(30-32) twin boundary in WC-type TaN by RPBE (remark: not checked against measurements; a lower structure may exist; the cut leaves faces that lie above the crystal's plain ones) => work of separation of the interface 3.70 J m-2
Σ11 (113)[1-10] symmetric tilt grain boundary in CsCl-type IrAl by RPBE (remark: not checked against measurements) => work of separation of the interface 3.10 J m-2
symmetric Σ51 (551) [1-10] tilt boundary in fcc rhodium by r2SCAN (remark: not checked against measurements) => work of separation of the interface 3.93 J m-2
symmetrical Σ5 (210) tilt boundary about [001] in fcc gold by PBEsol (remark: not checked against measurements) => work of separation of the interface 1.88 J m-2